Simulation summary

1. In–Sn pair (neutral atoms, isolated), for the lowest-energy unrestricted determinant found: scalar-relativistic r²SCAN net unpaired electron count at an internuclear distance of 1.5 Å 1, net unpaired electron count at an internuclear distance of 1.6 Å 1, net unpaired electron count at an internuclear distance of 1.8 Å 1, net unpaired electron count at an internuclear distance of 2 Å 1, net unpaired electron count at an internuclear distance of 2.2 Å 3, net unpaired electron count at an internuclear distance of 2.4 Å 3
2. V–Pd pair (neutral atoms, isolated), for the lowest-energy unrestricted determinant found: scalar-relativistic r²SCAN net unpaired electron count at an internuclear distance of 0.6 Å 3, net unpaired electron count at an internuclear distance of 0.7 Å 3, net unpaired electron count at an internuclear distance of 0.8 Å 3, net unpaired electron count at an internuclear distance of 0.9 Å 3, net unpaired electron count at an internuclear distance of 1 Å 3, net unpaired electron count at an internuclear distance of 1.1 Å 3
3. K–In pair (neutral atoms, isolated), for the lowest-energy unrestricted determinant found: scalar-relativistic LDA (remark: unlike r2SCAN's) net unpaired electron count at an internuclear distance of 0.45 Å 0.00, net unpaired electron count at an internuclear distance of 0.5 Å 2
4. Zn–Sr pair (neutral atoms, isolated), for the lowest-energy unrestricted determinant found: scalar-relativistic r²SCAN net unpaired electron count at an internuclear distance of 1.2 Å 2, net unpaired electron count at an internuclear distance of 1.3 Å 2, net unpaired electron count at an internuclear distance of 1.4 Å 2, net unpaired electron count at an internuclear distance of 1.5 Å 2, net unpaired electron count at an internuclear distance of 1.6 Å 2, net unpaired electron count at an internuclear distance of 1.8 Å 2
5. Ne–Ta pair (neutral atoms, isolated), for the lowest-energy unrestricted determinant found: scalar-relativistic CCSD(T) (remark: unlike r2SCAN's) net unpaired electron count at an internuclear distance of 1.3 Å 1
6. Al–Pb pair (neutral atoms, isolated), for the lowest-energy unrestricted determinant found: scalar-relativistic Hartree-Fock (remark: unlike r2SCAN's) net unpaired electron count at an internuclear distance of 2 Å 3
7. Ag–I pair (neutral atoms, isolated), for the lowest-energy unrestricted determinant found: scalar-relativistic Hartree-Fock (remark: unlike r2SCAN's) net unpaired electron count at an internuclear distance of 0.4 Å 2, net unpaired electron count at an internuclear distance of 0.6 Å 4, net unpaired electron count at an internuclear distance of 0.7 Å 2, net unpaired electron count at an internuclear distance of 0.9 Å 2
8. an isolated pair of neutral Mg and Co atoms, lowest electronic state found, spin-unrestricted: scalar-relativistic MP2 (remark: unlike r2SCAN's) net unpaired electron count at an internuclear distance of 1.6 Å 3, net unpaired electron count at an internuclear distance of 1.8 Å 1
9. Y–Pb pair (neutral atoms, isolated), for the lowest-energy unrestricted determinant found: scalar-relativistic r²SCAN net unpaired electron count at an internuclear distance of 0.9 Å 1, net unpaired electron count at an internuclear distance of 1 Å 1, net unpaired electron count at an internuclear distance of 1.1 Å 1, net unpaired electron count at an internuclear distance of 1.2 Å 1, net unpaired electron count at an internuclear distance of 1.3 Å 1, net unpaired electron count at an internuclear distance of 1.4 Å 1
10. an isolated pair of neutral Al and Kr atoms, lowest electronic state found, spin-unrestricted: scalar-relativistic r²SCAN net unpaired electron count at an internuclear distance of 1.1 Å 1, net unpaired electron count at an internuclear distance of 1.2 Å 1, net unpaired electron count at an internuclear distance of 1.3 Å 1, net unpaired electron count at an internuclear distance of 1.4 Å 1, net unpaired electron count at an internuclear distance of 1.5 Å 1, net unpaired electron count at an internuclear distance of 1.6 Å 1
11. Cs–Hg pair (neutral atoms, isolated), for the lowest-energy unrestricted determinant found: scalar-relativistic LDA (remark: unlike r2SCAN's) net unpaired electron count at an internuclear distance of 0.8 Å 3
12. Br–Sr pair (neutral atoms, isolated), for the lowest-energy unrestricted determinant found: scalar-relativistic Hartree-Fock (remark: unlike r2SCAN's) net unpaired electron count at an internuclear distance of 0.35 Å 3, net unpaired electron count at an internuclear distance of 0.9 Å 3
13. an isolated pair of neutral B and Cs atoms, lowest electronic state found, spin-unrestricted: scalar-relativistic Hartree-Fock (remark: the basis may hold a barely bound electron too tightly; unlike r2SCAN's) net unpaired electron count at an internuclear distance of 0.15 Å 2
14. an isolated pair of neutral Sc and Sn atoms, lowest electronic state found, spin-unrestricted: scalar-relativistic ωB97M-V (remark: unlike r2SCAN's) net unpaired electron count at an internuclear distance of 0.45 Å 1, net unpaired electron count at an internuclear distance of 0.5 Å 1, net unpaired electron count at an internuclear distance of 2.4 Å 3
15. Mg–Te pair (neutral atoms, isolated), for the lowest-energy unrestricted determinant found: scalar-relativistic Hartree-Fock (remark: unlike r2SCAN's) net unpaired electron count at an internuclear distance of 0.25 Å 2, net unpaired electron count at an internuclear distance of 0.6 Å 2, net unpaired electron count at an internuclear distance of 2.4 Å 2
16. an isolated pair of neutral Cu and Cs atoms, lowest electronic state found, spin-unrestricted: scalar-relativistic r²SCAN (remark: spin-contaminated, so the true ground state's may differ) net unpaired electron count at an internuclear distance of 0.6 Å 0.00
17. Rb–Pd pair (neutral atoms, isolated), for the lowest-energy unrestricted determinant found: scalar-relativistic r²SCAN net unpaired electron count at an internuclear distance of 1.4 Å 1, net unpaired electron count at an internuclear distance of 1.5 Å 1, net unpaired electron count at an internuclear distance of 1.6 Å 1, net unpaired electron count at an internuclear distance of 1.8 Å 1, net unpaired electron count at an internuclear distance of 2 Å 1, net unpaired electron count at an internuclear distance of 2.2 Å 1
18. an isolated pair of neutral Mg and Rb atoms, lowest electronic state found, spin-unrestricted: scalar-relativistic r²SCAN net unpaired electron count at an internuclear distance of 1.8 Å 1, net unpaired electron count at an internuclear distance of 2 Å 1, net unpaired electron count at an internuclear distance of 2.2 Å 1, net unpaired electron count at an internuclear distance of 2.4 Å 1, net unpaired electron count at an internuclear distance of 2.6 Å 1, net unpaired electron count at an internuclear distance of 2.8 Å 1
19. Hf–W pair (neutral atoms, isolated), for the lowest-energy unrestricted determinant found: scalar-relativistic r²SCAN net unpaired electron count at an internuclear distance of 1 Å 0.00, net unpaired electron count at an internuclear distance of 1.1 Å 0.00, net unpaired electron count at an internuclear distance of 1.2 Å 0.00, net unpaired electron count at an internuclear distance of 1.3 Å 0.00, net unpaired electron count at an internuclear distance of 1.4 Å 0.00, net unpaired electron count at an internuclear distance of 1.5 Å 0.00
20. an isolated pair of neutral Pd and La atoms, lowest electronic state found, spin-unrestricted: scalar-relativistic r²SCAN net unpaired electron count at an internuclear distance of 0.35 Å 1, net unpaired electron count at an internuclear distance of 0.4 Å 1, net unpaired electron count at an internuclear distance of 0.45 Å 3, net unpaired electron count at an internuclear distance of 0.5 Å 3, net unpaired electron count at an internuclear distance of 0.6 Å 5, net unpaired electron count at an internuclear distance of 0.7 Å 3
21. Si–Tc pair (neutral atoms, isolated), for the lowest-energy unrestricted determinant found: scalar-relativistic r²SCAN net unpaired electron count at an internuclear distance of 0.5 Å 1, net unpaired electron count at an internuclear distance of 0.6 Å 1, net unpaired electron count at an internuclear distance of 0.7 Å 1, net unpaired electron count at an internuclear distance of 0.8 Å 1, net unpaired electron count at an internuclear distance of 0.9 Å 1, net unpaired electron count at an internuclear distance of 1 Å 1
22. Cu–Pb pair (neutral atoms, isolated), for the lowest-energy unrestricted determinant found: scalar-relativistic r²SCAN (remark: spin-contaminated, so the true ground state's may differ) net unpaired electron count at an internuclear distance of 0.35 Å 3
23. S–La pair (neutral atoms, isolated), for the lowest-energy unrestricted determinant found: scalar-relativistic CCSD(T) (remark: unlike r2SCAN's) net unpaired electron count at an internuclear distance of 1.1 Å 1
24. F–Ga pair (neutral atoms, isolated), for the lowest-energy unrestricted determinant found: scalar-relativistic r²SCAN net unpaired electron count at an internuclear distance of 0.15 Å 2, net unpaired electron count at an internuclear distance of 0.2 Å 2, net unpaired electron count at an internuclear distance of 0.25 Å 2, net unpaired electron count at an internuclear distance of 0.3 Å 0.00, net unpaired electron count at an internuclear distance of 0.35 Å 0.00, net unpaired electron count at an internuclear distance of 0.4 Å 0.00
25. H–B pair (neutral atoms, isolated), for the lowest-energy unrestricted determinant found: scalar-relativistic MP2 (remark: unlike r2SCAN's) net unpaired electron count at an internuclear distance of 0.2 Å 0.00
26. Mg–Br pair (neutral atoms, isolated), for the lowest-energy unrestricted determinant found: scalar-relativistic r²SCAN net unpaired electron count at an internuclear distance of 1.2 Å 1, net unpaired electron count at an internuclear distance of 1.3 Å 1, net unpaired electron count at an internuclear distance of 1.4 Å 1, net unpaired electron count at an internuclear distance of 1.5 Å 1, net unpaired electron count at an internuclear distance of 1.6 Å 1, net unpaired electron count at an internuclear distance of 1.8 Å 1
27. H–Rb pair (neutral atoms, isolated), for the lowest-energy unrestricted determinant found: scalar-relativistic CCSD(T) (remark: less sure, as one determinant describes the pair poorly; unlike r2SCAN's) net unpaired electron count at an internuclear distance of 0.7 Å 0.00
28. Ca–Sr pair (neutral atoms, isolated), for the lowest-energy unrestricted determinant found: scalar-relativistic r²SCAN net unpaired electron count at an internuclear distance of 2.2 Å 2, net unpaired electron count at an internuclear distance of 2.4 Å 2, net unpaired electron count at an internuclear distance of 2.6 Å 2, net unpaired electron count at an internuclear distance of 2.8 Å 2, net unpaired electron count at an internuclear distance of 3.75 Å 0.00, net unpaired electron count at an internuclear distance of 4 Å 0.00
29. Cr–Sb pair (neutral atoms, isolated), for the lowest-energy unrestricted determinant found: scalar-relativistic MP2 (remark: unlike r2SCAN's) net unpaired electron count at an internuclear distance of 1.2 Å 1
30. Ge–Sn pair (neutral atoms, isolated), for the lowest-energy unrestricted determinant found: scalar-relativistic MP2 (remark: unlike r2SCAN's) net unpaired electron count at an internuclear distance of 2 Å 0.00
31. Se–La pair (neutral atoms, isolated), for the lowest-energy unrestricted determinant found: scalar-relativistic MP2 (remark: unlike r2SCAN's) net unpaired electron count at an internuclear distance of 1.1 Å 1
32. an isolated pair of neutral Ti and W atoms, lowest electronic state found, spin-unrestricted: scalar-relativistic LDA (remark: unlike r2SCAN's) net unpaired electron count at an internuclear distance of 1.5 Å 0.00, net unpaired electron count at an internuclear distance of 1.8 Å 2